First-principles data

| Crystal | Space group | System | Functional | Result |
|---|---|---|---|---|
| bcc Ta | - | +3% biaxial strain in the (001) plane, other dimensions held | PBE | resistivity–mean free path product in the basal plane 4.699 10⁻¹⁶ Ω m²; ρλ along the c-axis 4.342 10⁻¹⁶ Ω m²; E_strained − E_unstrained 40.13 meV atom⁻¹; ⟨σ_∥⟩ (tension positive) 11.15 GPa |
| α-Ti | - | -2.4% biaxial strain in the (0001) plane | LDA | resistivity–mean free path product in the basal plane 13.26 10⁻¹⁶ Ω m²; ρλ along the c-axis 8.842 10⁻¹⁶ Ω m² |
| hcp Os | - | at 1.5 GPa | PBE | resistivity–mean free path product in the basal plane 6.465 10⁻¹⁶ Ω m²; ρλ along the c-axis 4.372 10⁻¹⁶ Ω m² |
| Sr2N | R-3m, #166 | on the lattice of Ca2N | PBEsol | resistivity–mean free path product in the basal plane 22.23 10⁻¹⁶ Ω m²; ρλ along the c-axis 75.94 10⁻¹⁶ Ω m² |
| Pt | - | +2.4% biaxial strain in the (001) plane | r2SCAN | resistivity–mean free path product in the basal plane 3.787 10⁻¹⁶ Ω m²; ρλ along the c-axis 3.706 10⁻¹⁶ Ω m²; E_strained − E_unstrained 10.09 meV atom⁻¹; ⟨σ_∥⟩ (tension positive) 4.041 GPa |
| hexagonal MoP | - | - | r2SCAN | resistivity–mean free path product in the basal plane 12.96 10⁻¹⁶ Ω m²; ρλ along the c-axis 9.161 10⁻¹⁶ Ω m² |
| WTaN2 | P3m1, #156 | on the lattice of WMoN2 | r2SCAN | resistivity–mean free path product in the basal plane 9.028 10⁻¹⁶ Ω m²; ρλ along the c-axis 13.17 10⁻¹⁶ Ω m² |
| body-centered tetragonal In | - | at 1.5 GPa | PBEsol | resistivity–mean free path product in the basal plane 6.439 10⁻¹⁶ Ω m²; ρλ along the c-axis 7.367 10⁻¹⁶ Ω m² |
| Ir | - | +3% biaxial strain in the (001) plane | PBEsol | resistivity–mean free path product in the basal plane 3.601 10⁻¹⁶ Ω m²; ρλ along the c-axis 4.094 10⁻¹⁶ Ω m²; E_strained − E_unstrained 50.94 meV atom⁻¹; ⟨σ_∥⟩ (tension positive) 18.07 GPa |